| crystal | space group | case | theory | remark | result | experiment |
|---|---|---|---|---|---|---|
| GeSiSn | No. 164 | (0001) plane strained biaxially by +4.5% | r²SCAN | - | lattice constant a 4.348 Å; lattice constant c 10.08 Å; density 4.416 g/cm³; mean distance to the nearest neighbour 2.492 Å; shortest distance from Si to its first shell of neighbours 2.407 Å; longest distance from Si to its first shell of neighbours 2.595 Å | - |
| AgGa₂Zr | No. 123 | (001) plane strained biaxially by +1.5% | r²SCAN | - | lattice constant a 4.276 Å; lattice constant c 3.892 Å; density 7.900 g/cm³; mean distance to the nearest neighbour 2.891 Å; shortest distance from Ag to its first shell of neighbours 2.891 Å; longest distance from Ag to its first shell of neighbours 3.023 Å | - |
| Nb10CoRh | C2/m | - | GGA-PBEsol | - | lattice constant a 9.076 Å; lattice constant b 6.476 Å; lattice constant c 7.110 Å; density 9.145 g/cm³; mean distance to the nearest neighbour 2.727 Å; β of the conventional cell 108.6 ° | - |
| CdSSe₂Zn₂ | No. 8 | uniaxial [100] strain of +1% | r²SCAN | - | lattice constant a 13.57 Å; lattice constant b 4.015 Å; lattice constant c 5.727 Å; density 5.093 g/cm³; mean distance to the nearest neighbour 2.421 Å; shortest distance from Cd to its first shell of neighbours 2.552 Å | - |
| ordered V₅In₀.₅Ga₀.₅ | No. 12 | - | r²SCAN | - | lattice constant a 8.743 Å; lattice constant b 6.195 Å; lattice constant c 6.558 Å; density 6.882 g/cm³; mean distance to the nearest neighbour 2.504 Å; β of the conventional cell 109.5 ° | - |
| CsI₃Zn | No. 36 | at a pressure of 3 GPa | r²SCAN | - | lattice constant a 8.191 Å; lattice constant b 13.62 Å; lattice constant c 6.627 Å; density 5.204 g/cm³; mean distance to the nearest neighbour 2.812 Å; shortest distance from Zn to its first shell of neighbours 2.555 Å | - |
| As₂Ga₃P | No. 156 | uniaxial [0001] strain of +0.5% | r²SCAN | - | lattice constant a 3.951 Å; lattice constant c 9.741 Å; density 4.917 g/cm³; mean distance to the nearest neighbour 2.407 Å; shortest distance from As to its first shell of neighbours 2.434 Å; longest distance from As to its first shell of neighbours 2.461 Å | - |
| CaSbSc | No. 129 | - | r²SCAN | - | lattice constant a 4.455 Å; lattice constant c 8.217 Å; density 4.210 g/cm³; mean distance to the nearest neighbour 3.115 Å | - |
| ClH₂I₃Y₂ | No. 156 | - | HSE06+D3 | - | lattice constant a 3.918 Å; lattice constant c 15.19 Å; density 4.902 g/cm³; mean distance to the nearest neighbour 2.640 Å | - |
| LaO₈Ta₂Y | No. 3 | - | r²SCAN | - | lattice constant a 5.213 Å; lattice constant b 5.603 Å; lattice constant c 5.399 Å; density 7.608 g/cm³; mean distance to the nearest neighbour 1.989 Å; β of the conventional cell 96.59 ° | - |
| O₆V₂Zn | No. 5 | (100) plane strained biaxially by +0.75% | GGA-PBEsol | doubtful | lattice constant a 9.915 Å; strain normal to the (100) plane 0.414 % | - |
| P | Amm2 | -2% biaxial strain in the (001) plane | r2SCAN+D3(BJ) | - | lattice constant a 3.176 Å; lattice constant b 9.740 Å; lattice constant c 7.968 Å; density 2.504 g/cm³; mean distance to the nearest neighbour 2.152 Å; shortest distance from P to its first shell of neighbours 2.118 Å | unstrained P (white (cubic), I-43m): density 1.82 g/cm³ |